Computed values

With GGA-PBE, we obtain for Ga1 In2 P1 Sb2 [Cm] (remark: doubtful) a Debye characteristic temperature from elastic data of 234.9 K. With LDA, we obtain for Ag2 Se1 [Cmcm] (Pnma symmetry before optimization) a Debye characteristic temperature from elastic data of 149.1 K. In experiments on Ag2 Se1 (P212121), the Debye temperature is 141 K (298 K). Calculations on In1 Se1 [Pnnm] with GGA-PBE yield a Debye characteristic temperature from elastic data of 168.4 K. In experiments on In1 Se1 (hexagonal), the Debye temperature is 190 K. Calculations on RbLaOSe [Pmm2] with GGA-PBEsol yield a Debye characteristic temperature from elastic data of 170.6 K. With GGA-PBE, we obtain for C2 Ti1 Zr1 [P4/mmm] a Debye characteristic temperature from elastic data of 774.6 K. With GFN1-xTB (tight binding), we obtain for Ge3 Si3 Sn2 [Cm] a Debye characteristic temperature from elastic data of 292.4 K. Calculations on L12 Ni₃Au with GGA-PBEsol yield a Debye characteristic temperature from elastic data of 362.8 K. Calculations on Sc2GaAlO6 [R3] with GGA-PBEsol yield a Debye characteristic temperature from elastic data of 683.9 K.